crystal	system	method	density [g/cm³]	effective polar phonon frequency (perpendicular to c) [cm-1]	effective polar phonon frequency (along c) [cm-1]
wurtzite ZnO with 8.33% Cd on the cation sublattice	(0001) film at +2% biaxial strain, one quasi-random Zn44Cd4O48 cell	r2SCAN+rVV10	5.801	386	349